We ran RPBE on rescaled rev-vdW-DF2 geometries on substitutional Zr on the Ta site 0.6 Å below the N-terminated ε-TaN(10-11) surface (remark: the same calculation in rev-vdW-DF2 missed its lab check on pure metals) and found that its substitution energy E_sub (Zr on the Ta site, elemental solid reference states) is -1.43 eV and its segregation energy ΔE_seg referenced to a like site 3.7 Å beneath the surface (negative values favour this site) is -0.34 eV.

When a single Ag-for-Ti substitution 1.0 Å deep in the Si-terminated C49-TiSi2(021) slab (axes a < c < b, Ag relaxes off the site) is calculated with BEEF-vdW on rescaled rev-vdW-DF2 geometries (remark: the same calculation in rev-vdW-DF2 missed its lab check on pure metals; the real surface would probably be partly covered by its own adatoms), the substitution energy E_sub (Ag on the Ti site, elemental solid reference states) is 2.46 eV and the segregation energy ΔE_seg referenced to a like site 4.5 Å beneath the surface (negative values favour this site) is -1.92 eV.